First-principles data

We ran non-spin-polarized r2SCAN+rVV10//rev-vdW-DF2 on the reaction Zr(C2H5)F3* → ZrF3* + C2H5* on D023-ZrAl3(110) (remark: the same calculation in rev-vdW-DF2 missed its lab check; these minima needn't be the lowest) and found that its forward barrier from the local minimum just before the transition state is 1.012 eV and its reverse barrier from the local minimum just after the transition state is 0.361 eV.